Calculated properties

1. the reaction MoI4* → MoI3* + I* on Si-terminated tetragonal MoSi2(112) precovered with 19.4 Mo per nm², 1.24 nm² cell: r2SCAN+rVV10//rev-vdW-DF2 (remark: the same calculation in rev-vdW-DF2 missed its lab check on clean surfaces' barriers; the barrier may be too high, as the path starts above the reactants' lowest state; the surface itself rearranges; the layer rearranges into a lower form than its reference; only an estimate, as no saddle converged; further bonds break past the saddle) ETS relative to the gas-phase reactant -8.56 eV
2. reaction Ru(CH2CHCH2)2(cod)* → Ru(CH2CHCH2)(CH2CHCH)(cod)* + H* on Ru(0001) precovered with 1.9 CH2CHCH2 per nm², 1.59 nm² cell, cod: 1,5-cyclooctadiene: r2SCAN+rVV10//rev-vdW-DF2 (remark: the same calculation in rev-vdW-DF2 missed its lab check on clean surfaces' barriers; any barrier to entering the layer is left out) ETS relative to the gas-phase reactant -1.47 eV
3. AlI3* dissociation to AlI2* and I* on the Al/Ni-terminated NiAl(110) surface at a preadsorbed Cl coverage of 7.5 nm⁻², 0.94 nm² cell: r2SCAN+rVV10//rev-vdW-DF2 (remark: the same calculation in rev-vdW-DF2 missed its lab check on clean surfaces' barriers; the saddle has no imaginary mode on a rigid slab; any barrier to entering the layer is left out) ETS relative to the gas-phase reactant -0.93 eV
4. SiH(CH3)3(ads) → SiH(CH3)2(ads) + CH3(ads) on Cl-covered Mo(110), initial Cl coverage 8.0 atoms nm⁻², 1.12 nm² cell: RPBE//rev-vdW-DF2 (remark: the barrier may be too high, as the path starts above the reactants' lowest state; the layer rearranges into a higher form than its reference, and a lower one may exist) ETS relative to the gas-phase reactant 3.98 eV, transition-state destabilisation relative to the clean surface, both energies referenced to the gas (positive = less stable) 2.36 eV